Computed values

Formula  Case  Theory  Remark  log10 of the reaction probability at 250 °C
bare TiN(100)  reaction RuO4 → RuO3* + O* at a full inhibitor layer of iodoethane (bound by EtI → C2H5* + I*; 1.7 per nm²), less one molecule per cell,, 1.78 nm² cell, gas at 10 Pa  transition-state theory on r²SCAN+rVV10  not checked against measurements; from a constrained structure, not a true saddle; its electronic state is in doubt; no saddle was found; with estimated vibrations  0.0